| Compound | Space group | System | Method | Result |
|---|---|---|---|---|
| tetragonal FeAgO4 | I-4 | +1.6% (100) biaxial strain | MN15-L | density of states within about 0.2 eV of the Fermi level 0.425 states/eV per atom; spin polarisation near the Fermi level 55.54 %; largest spin moment on one atom 1.516 μB |
| NiAu | Pm-3m | on the lattice of PdAu | GGA-PBEsol | density of states within about 0.2 eV of the Fermi level 1.515 states/eV per atom; mean Fermi velocity 2.094 10⁵ m/s; spin polarisation near the Fermi level -66.08 %; largest spin moment on one atom 0.352 μB |